Q: What does PBE0-D4//rev-vdW-DF2 give for solid Ba(C5Me5)2(C4H13N3) (C4H13N3 has SMILES NCCNCCN) (C2/c molecular crystal, primitive cell of 4 formula units, disorder represented by an ordered model) (remark: the same calculation in rev-vdW-DF2 missed its lab check on differences between like compounds)?
A: The sublimation enthalpy at 298 K is 143.1 kJ/mol.

Q: What does optB88-vdW//rev-vdW-DF2 give for the reaction MoO2(acac)2* → MoO(acac)2* + O* on Mo(110) precovered with 4.6 O per nm² (1.75 nm² cell, acac: acetylacetonate) (remark: the same calculation in rev-vdW-DF2 missed its lab check on clean surfaces' barriers; the barrier may be too high, as the path starts above the reactants' lowest state; the saddle has no imaginary mode on a rigid slab; it binds differently on the clean surface)?
A: The energy of the transition state less that on the clean surface, both relative to the gas is 0.78 eV.

Q: What does r²SCAN+rVV10 give for a surface Hf atom (bonded to 5 O, and to I of the adsorbate; 0.8 Å below the adsorbate-free surface's top heavy atom) beside reacted TiI4 (split into I3Ti (on Hf and O) and I (on Hf)) on bare monoclinic HfO2(-111) (coverage 0.76 per nm²) (remark: other products may be lower)?
A: The shortest bond length Hf-O is 1.92 Å, the longest bond length Hf-O is 2.29 Å and the bond length Hf-I (to the adsorbate) is 3.27 Å.

Q: What does r²SCAN+rVV10 give for Mg-substituted polar orthorhombic Hf0.5Zr0.5O2 with Mg on 3.12% of cation sites, having compensating vacancies on 1.56% and uncompensated vacancies on 1.56% of its O sites (stress-free, one SQS (Zr16Hf15MgO62), homogeneous switching, polar layers become spacers and spacers become polar) (remark: not checked against measurements)?
A: The switching barrier is 54.3 meV per formula unit, the energy of the reversed state relative to the start, with the dopants left in place is 22.2 meV per formula unit and the spontaneous polarization (half the charge switched along c) is 49.4 μC/cm².

Q: What does ωB97M-V/SMD//B3LYP-D4 give for Si(OH)3-OSi(OSiH3)3 + HF + H3O⁺ in water, first intermediate of Si-O bond cleavage (cluster model of SiO2) (3 further explicit waters, etchant at 1 mol/L, its parts already together, associative path; at this point: adduct)?
A: The Si-O Wiberg bond order (bond to the leaving group) is 0.55, the intrinsic atomic orbital charge on the central Si is 1.93 e, the intrinsic atomic orbital charge on the leaving O is -1.03 e and the Si-F Wiberg bond order (new bond) is 0.50.

Task: estimate the r²SCAN+rVV10//rev-vdW-DF2 result for HCOOH(ads) on Ru(0001) (1.9 CH3C5H4/nm² preadsorbed) (slab area 1.59 × 10⁻¹⁴ cm² per cell) (remark: the same calculation in rev-vdW-DF2 missed its lab check on clean surfaces).
Answer: adsorption energy (negative if bound) -0.98 eV

Q: What does r²SCAN give for nitrogen vacancy near the interface of (0001)-oriented GaN with HfO2 (d = 1.5 Å from interface 1 into GaN, (0001) Ga-face of GaN abutting HfO2, NN: 4 Ga) (remark: one site in one model; one charge is only metastable; the defect moves or rebonds away from this site; includes a wider rearrangement of the stack; the same calculation in HSE06 missed its lab check)?
A: The transition level above valence band of GaN (+1/0) is 4.08 eV and the transition level above valence band of GaN (+1/-1) is 3.07 eV.

Q: What does PBEsol on HSE06 geometries give for a Be–Mn defect pair (Be_{i}–Mn_{Ga}) in wurtzite GaN [P6_3mc] (charge +2, spin 2, about Cs symmetry, nucleus: Ga with 4 N at 1.93 to 1.97 Å, 3.2 Å from the atom with the most spin, mean of 2 alike)?
A: The quadrupole coupling eQVzz/h of ⁶⁹Ga is 8.30 MHz and the net spin on the atom (in its Voronoi cell) is 0.013 electrons.

Q: What does ωB97M-V//ωB97X-D3(BJ) give for the pre-reaction adduct of the vapor-phase abstraction Ta(N(CH3)2)5 + CH3 → Ta(CH3NCH2)(N(CH3)2)4 + CH4 (spin doublet) (remark: not checked against measurements)?
A: The enthalpy at 298 K relative to the separated reactants is -6.8 kJ/mol.

Q: What does r²SCAN give for SiO2 [P42/mnm] (rutile-type structure, in tension along [110], other stresses relaxed) (remark: past the first instability in r2SCAN)?
A: The true tensile stress (at 5% tensile strain) is 22.7 GPa, the true tensile stress (at 7.5% tensile strain) is 29.4 GPa, the true tensile stress (at 10% tensile strain) is 33.3 GPa, the true tensile stress (at 12.5% tensile strain) is 35.2 GPa, the true tensile stress (at 15% tensile strain) is 35.8 GPa and the true tensile stress (at 17.5% tensile strain) is 35.0 GPa.

Task: estimate the r²SCAN with HSE06 band edges result for Fe on Ge's site in rutile GeO2 [P42/mnm] (remark: this method missed its lab check on levels).
Answer: zero phonon line (electron capture at charge +1) 2.97 eV, relaxation energy (electron capture at charge +1) 0.56 eV, mean phonon energy (electron capture at charge +1) 77 meV, lower bound on the Huang Rhys factor (electron capture at charge +1) 7.2, classical barrier to nonradiative capture (electron capture at charge +1) 2.62 eV and emission width at 300 K (electron capture at charge +1) 0.51 eV

Q: What does HSE give for V_O defect in the interface region of a-HfO2 on a-In2O3 (within a-In2O3, 3.7 Å beyond interface 1, first shell of 3 In) (remark: one site in one model; this method missed its lab check)?
A: The isotropic In-115 hyperfine coupling of the atom with the most spin (charge state +1) is 5107.3 MHz.

Q: What does DD-PBE0 on HSE06 geometries give for Co on a lattice site (Co_{C}) in C [Fd-3m] (charge -1, spin 1, about C3v symmetry, nucleus: Co with 4 C at 1.76 Å, part of the defect and with the most spin) (remark: not checked against measurements)?
A: The quadrupole coupling eQVzz/h of ⁵⁹Co is 198 MHz.

Task: estimate the r²SCAN on r²SCAN+rVV10 geometries result for a surface As atom (bonded to 3 Ga, and to Si of the adsorbate; 0.4 Å below the adsorbate-free surface's top heavy atom) beside reacted SiH2I2 (split into H2ISi (on As) and I (on Ga)) on bare GaAs(110) (coverage 0.74 per nm²) (remark: other products may be lower).
Answer: Bader charge of As (ground state) -0.85 e and Bader charge of As (with the core hole, counting its charge) -0.95 e

Task: estimate the DD-PBE0 on HSE06 geometries result for a P–B defect pair (P_{Si}–B_{Si}) in Si2N2O [Cmc2_1] (charge +1, spin 1/2, about C1 symmetry, nucleus: P with 1 O at 1.56 Å and 3 N at 1.63 to 1.66 Å, part of the defect, 4.17 Å from the atom with the most spin) (remark: not fully relaxed; the isotropic part lacks core polarization).
Answer: isotropic ³¹P hyperfine coupling a 4.75 MHz and axial ³¹P hyperfine coupling b (A∥ = a + 2b) 0.84 MHz

Q: What does r²SCAN on HSE06 geometries give for Hg on a lattice site (Hg_{Ge}) in diamond-cubic Ge [Fd-3m] (at the measured lattice, charge -1, spin 1/2, about Cs symmetry, nucleus: Ge with 3 Ge at 2.42 to 2.45 Å and 1 Hg at 2.51 Å, 4.1 Å from the atom with the most spin, mean of 2 alike) (remark: probably depends on the cell's size; sensitive to the k-mesh)?
A: The net spin on the atom (in its Voronoi cell) is 0.038 electrons.